First-principles data

* BaYAgTe₂Se (space group No. 63): r2SCAN+rVV10 d_NN(Ag–Se) 2.67 Å, d_NN(Ag–Te) 2.77 Å, d_NN(Y–Se) 2.94 Å, d_NN(Ba–Se) 3.30 Å
* YAg₆F₁₂ (space group No. 148): r2SCAN d_NN(Y–F) 2.17 Å, d_NN(Ag–F) 2.19 Å
* Mg₃PdO₂(BO₃)₂ (space group No. 12): r2SCAN d_NN(B–O) 1.34 Å, d_NN(Pd–O) 2.01 Å, d_NN(Mg–O) 2.03 Å
* alpha-cristobalite SiO₂: r2SCAN d_NN(Si–O) 1.61 Å